clean Ru(0001), reaction Hf(OiPr)4 → C12H27HfO4* + H* (by C-H scission; Hf(OiPr)4 = tetraisopropoxohafnium) at a full inhibitor layer of butanethiol (bound by BuSH → C4H9S* + ½ H2; 5.7 per nm²), 1.57 nm² supercell, gas pressure 10 Pa by transition-state theory on optB88-vdW//r²SCAN+rVV10 (remark: not checked against measurements; from a constrained structure, not a true saddle; the final products' energy is unknown; the inhibitors move aside, over an unknown barrier; with estimated vibrations) -> log10(net TOF / s⁻¹) at 150 °C, without competing reactions -37.8, log10(net TOF / s⁻¹) at 250 °C, without competing reactions -31.5, log10(net TOF / s⁻¹) at 350 °C, without competing reactions -27.1
amorphous Si3N4 with 4.3×10¹⁴ cm⁻² NH2 and 4.3×10¹⁴ cm⁻² NH, reaction N-H* + HfCp(NMe2)3 → N-Hf(C5H5)(NMe2)2* + HNMe2 (HfCp(NMe2)3 = (cyclopentadienyl)tris(dimethylamido)hafnium) at a full inhibitor layer of 2,2,6,6-tetramethyl-3,5-heptanedione (enol) (bound by Hthd + NH2* → C11H19O2* + NH3; 1.7 per nm²), less one molecule per cell,, 1.16 nm² supercell, gas pressure 10 Pa by transition-state theory on r²SCAN+rVV10 (remark: not checked against measurements; its edge-sharing tetrahedra may be unusually reactive; one patch of a glass that a learned potential made; the reference layer relaxed to a lower form; the slab has a lower form; with estimated vibrations) -> log10(net TOF / s⁻¹) at 150 °C, without competing reactions -5.9, log10(net TOF / s⁻¹) at 250 °C, without competing reactions -5.7, log10(net TOF / s⁻¹) at 350 °C, without competing reactions -5.5
hydroxylated m-ZrO2(-111) surface (4.5 bridging OH/nm²), reaction Ru(PhEt)(Et-chd) → Ru(PhEt)* + Et-chd (Ru(PhEt)(Et-chd) = (1-ethyl-1,4-cyclohexadiene)(ethylbenzene)ruthenium), 1.33 nm² supercell, gas pressure 10 Pa by transition-state theory on rev-vdW-DF2//r²SCAN+rVV10 (remark: this method missed its lab check on sticking probabilities; a lower path may exist; a structure isn't fully relaxed; with estimated vibrations) -> log10(net TOF / s⁻¹) at 150 °C, without competing reactions -20.2, log10(net TOF / s⁻¹) at 250 °C, without competing reactions -16.7, log10(net TOF / s⁻¹) at 350 °C, without competing reactions -14.2, log10(net TOF / s⁻¹) at 450 °C, without competing reactions -12.4
a-Al2O3 (7.2 OH/nm²), reaction O-H* + MoO2Cl2 → O-MoO2Cl* + HCl at a full inhibitor layer of dichlorodimethylsilane (bound by SiMe2Cl2 + H* → SiC2H6Cl* + HCl; 3.6 per nm²), 1.11 nm² supercell, gas pressure 10 Pa by transition-state theory on r²SCAN+rVV10 (remark: not checked against measurements; one patch of a glass that a learned potential made; the slab has a lower form; with estimated vibrations) -> log10(net TOF / s⁻¹) at 250 °C, without competing reactions -19.8, log10(net TOF / s⁻¹) at 400 °C, without competing reactions -15.4, log10(net TOF / s⁻¹) at 550 °C, without competing reactions -12.6
clean Cu(111), reaction HfCp2Cl2 → Hf(C5H5)2Cl* + Cl* (HfCp2Cl2 = dichlorobis(cyclopentadienyl)hafnium) at a full inhibitor layer of aniline (bound by aniline → C6H6N* + ½ H2; 5.4 per nm²), less one molecule per cell,, 1.48 nm² supercell, gas pressure 10 Pa by transition-state theory on r²SCAN+rVV10 (remark: not checked against measurements; a product has no bond to the surface, and might desorb; a surface atom is drawn up, over an unknown barrier; from a constrained structure, not a true saddle; the product can fall back, so it assumes a further step that takes 1 s; with estimated vibrations) -> log10(net TOF / s⁻¹) at 150 °C, without competing reactions -32.1, log10(net TOF / s⁻¹) at 250 °C, without competing reactions -28.5, log10(net TOF / s⁻¹) at 350 °C, without competing reactions -26.1
a-HfO2 (6.7 OH/nm²), reaction O-H* + HfCl4 → O-HfCl3* + HCl at a full inhibitor layer of butylamine (bound by BuNH2 + OH* → C4H10N* + H2O; 4.2 per nm²), less one molecule per cell,, 1.19 nm² supercell, gas pressure 10 Pa by transition-state theory on r²SCAN+rVV10 (remark: not checked against measurements; an unconfirmed saddle; one patch of a glass that a learned potential made; the separated products may be too high; with estimated vibrations) -> log10(net TOF / s⁻¹) at 150 °C, without competing reactions 0.3, log10(net TOF / s⁻¹) at 250 °C, without competing reactions 2.7, log10(net TOF / s⁻¹) at 350 °C, without competing reactions 3.9
a-SiO2 (4.1 OH/nm²), reaction O-H* + RuO4 → O-RuO3(OH)* at a full inhibitor layer of butyl(dimethylamino)dimethylsilane (bound by SiMe2(nBu)(NMe2) + H* → SiC6H15* + C2H7N; 2.1 per nm²), less one molecule per cell,, 1.45 nm² supercell, gas pressure 10 Pa by transition-state theory on HSE06-D3(BJ)//r²SCAN+rVV10 (remark: not checked against measurements; its electronic state is in doubt; one patch of a glass that a learned potential made; the product can fall back, so it assumes a further step that takes 1 s; the slab has a lower form; with estimated vibrations) -> log10(net TOF / s⁻¹) at 150 °C, without competing reactions -24.5, log10(net TOF / s⁻¹) at 250 °C, without competing reactions -22.2, log10(net TOF / s⁻¹) at 350 °C, without competing reactions -20.5
clean Mo(110), reaction [C4H9S]* + HfCl4 → Cl* + [C4H9S]HfCl3 at a full inhibitor layer of butanethiol (bound by BuSH → C4H9S* + ½ H2; 5.9 per nm²), 1.54 nm² supercell, gas pressure 10 Pa by transition-state theory on r²SCAN+rVV10 (remark: not checked against measurements; from a constrained structure, not a true saddle; the top may be a constrained point on the way into the layer; with estimated vibrations) -> log10(net TOF / s⁻¹) at 150 °C, without competing reactions -33.9, log10(net TOF / s⁻¹) at 250 °C, without competing reactions -27.6, log10(net TOF / s⁻¹) at 350 °C, without competing reactions -23.2
bare TiN(100), reaction [C4H9S]* + MoO2Br2 → Br* + [C4H9S]MoO2Br at a full inhibitor layer of butanethiol (bound by BuSH → C4H9S* + ½ H2; 5.6 per nm²), 1.78 nm² cell, gas at 10 Pa by transition-state theory on optB88-vdW//r²SCAN+rVV10 (remark: not checked against measurements; from a constrained structure, not a true saddle; other bonds change too; the reference layer relaxed to a lower form; the top may be a constrained point on the way into the layer; with estimated vibrations) -> log10(net TOF / s⁻¹) at 250 °C, without competing reactions -16.0, log10(net TOF / s⁻¹) at 400 °C, without competing reactions -12.6, log10(net TOF / s⁻¹) at 550 °C, without competing reactions -10.3
amorphous TiO2 with 4.1 OH per nm², carrying the product of O-H* + MoF6 → O-MoF5* + HF (with that O pulled off the surface in the product's settled form), reaction MoOF5* + H2 → MoHF5(OH)*, 1.46 nm² supercell, gas pressure 10 Pa by transition-state theory on HSE06-D3(BJ)//r²SCAN+rVV10 (remark: not checked against measurements; one patch of a glass that a learned potential made; the precursor's own reaction is doubtful; the product can fall back, so it assumes a further step that takes 1 s; the reference surface relaxed to a lower form; with estimated vibrations) -> log10(net TOF / s⁻¹) at 150 °C, without competing reactions -24.4, log10(net TOF / s⁻¹) at 250 °C, without competing reactions -20.7, log10(net TOF / s⁻¹) at 350 °C, without competing reactions -19.2, log10(net TOF / s⁻¹) at 450 °C, without competing reactions -18.2
wurtzite CoO(0001) with 5.7 bridging OH per nm² (a model of native cobalt oxide), reaction Ru(EtCp)2 → C14H17Ru* + H* (by C-H scission; Ru(EtCp)2 = bis(ethylcyclopentadienyl)ruthenium) at a full inhibitor layer of butanethiol (bound by BuSH + OH* → C4H9S* + H2O; 5.7 per nm²), less one molecule per cell,, 1.40 nm² supercell, gas pressure 10 Pa by transition-state theory on HSE06-D3(BJ)//r²SCAN+rVV10 (remark: not checked against measurements; from a constrained structure, not a true saddle; the final products' energy is unknown; with estimated vibrations) -> log10(net TOF / s⁻¹) at 150 °C, without competing reactions -34.5, log10(net TOF / s⁻¹) at 250 °C, without competing reactions -28.1, log10(net TOF / s⁻¹) at 350 °C, without competing reactions -23.8
bare W(110), reaction [C5H14NSi]* + SiH2I2 → I* + [C5H14NSi]SiH2I* at a full inhibitor layer of (dimethylamino)trimethylsilane (bound by SiMe3(NMe2) → SiC5H14N* + ½ H2; 2.0 per nm²), 1.48 nm² cell, gas at 10 Pa by transition-state theory on optB88-vdW//r²SCAN+rVV10 (remark: not checked against measurements; a product has no bond to the surface, and might desorb; other bonds change too; with estimated vibrations) -> log10(net TOF / s⁻¹) at 250 °C, without competing reactions -3.0, log10(net TOF / s⁻¹) at 400 °C, without competing reactions -2.4, log10(net TOF / s⁻¹) at 550 °C, without competing reactions -2.3
H/Si(100)-(2×1) at one H per dimer atom, reaction Si-H* + EtOH → Si-OEt* + H2 (EtOH = ethanol), 1.18 nm² supercell, gas pressure 10 Pa by transition-state theory on ωB97M-V//r²SCAN+rVV10 (remark: r2SCAN+rVV10 missed its lab check on sticking probabilities; with estimated vibrations) -> log10(net TOF / s⁻¹) at 150 °C, without competing reactions -13.5, log10(net TOF / s⁻¹) at 250 °C, without competing reactions -10.8, log10(net TOF / s⁻¹) at 350 °C, without competing reactions -9.0, log10(net TOF / s⁻¹) at 450 °C, without competing reactions -7.6